Computed values

amorphous Ga2O3, Ga atom (neighbours O at 1.91, 1.91, 1.91 and 1.92 Å; nearest metal Ga at 2.90 Å; 1.66 Å from the defect) at an O vacancy (charge +1; the missing O was bonded to 3 Ga; nearest metals Ga at 1.7 Å, Ga at 2.0 Å, Ga at 2.3 Å, Ga at 3.3 Å and Ga at 3.3 Å) by HSE06 on r2SCAN geometries (remark: not checked against measurements; a learned potential made the glass; this method's Ga and In couplings were 30 to 70% too small in two measured radicals; the isotropic part lacks core polarization; this form is never the stable one in HSE06) => A_iso(⁶⁹Ga) 631 MHz, ⁶⁹Ga principal HFCC (smallest in magnitude) 594 MHz, principal ⁶⁹Ga HFCC (middle in magnitude) 599 MHz, gallium-69 principal hyperfine parameter A of largest magnitude 700 MHz
a-GaZnO (Ga:Zn = 5:1), Ga atom (neighbours O at 1.84, 1.85, 1.90 and 2.28 Å; nearest metal Ga at 2.96 Å; 2.5 Å from the defect) with the most spin in its sphere at an O vacancy (charge +1; the missing O was bonded to 2 Ga and 1 Zn; nearest metals Ga at 1.7 Å, Ga at 2.5 Å, Zn at 2.8 Å, Ga at 3.4 Å and Ga at 3.6 Å) by LAK on r2SCAN geometries (remark: not checked against measurements; a learned potential made the glass; it may ionize in a larger cell; the isotropic part lacks core polarization; this form is never the stable one in HSE06) => A_iso(⁶⁹Ga) 1643 MHz, ⁶⁹Ga principal HFCC (smallest in magnitude) 1598 MHz, principal ⁶⁹Ga HFCC (middle in magnitude) 1601 MHz, gallium-69 principal hyperfine parameter A of largest magnitude 1729 MHz
amorphous InGaZnO₄ quenched at 270 K/ps, Ga atom (neighbours O at 1.80, 1.83 and 1.90 Å; nearest metal In at 2.95 Å; 1.83 Å from the defect) with the most spin in its sphere at an O vacancy (charge +1; the missing O was bonded to 2 In and 1 Ga; nearest metals Ga at 1.8 Å, In at 2.0 Å, In at 2.5 Å, Ga at 3.5 Å and In at 3.5 Å) by r2SCAN (remark: not checked against measurements; a learned potential made the glass; this method's Ga and In couplings were 30 to 70% too small in two measured radicals; the isotropic part lacks core polarization; this form is never the stable one in HSE06) => A_iso(⁶⁹Ga) 2168 MHz, ⁶⁹Ga principal HFCC (smallest in magnitude) 2096 MHz, principal ⁶⁹Ga HFCC (middle in magnitude) 2099 MHz, gallium-69 principal hyperfine parameter A of largest magnitude 2310 MHz